When cubic BeTe (space group F4̄3m) is calculated with r²SCAN+rVV10, the density ρ is 5.03 g cm⁻³, the energy relative to competing phases is -460 meV atom⁻¹ and the cohesive energy (E_coh) is 3.64 eV atom⁻¹. Experimentally, it has a density of 5.09 g/cm³ and a cohesive energy of 661 kJ/mol, or 3.43 eV per atom (heats of formation).
We ran DFT-r2SCAN on orthorhombic Ca₃Al₄Si₄ (space group Immm) and found that its density ρ is 2.59 g cm⁻³, its energy relative to competing phases is 137 meV atom⁻¹, its cohesive energy (E_coh) is 3.84 eV atom⁻¹ and its density of states at the Fermi energy is 0.41 per eV per atom.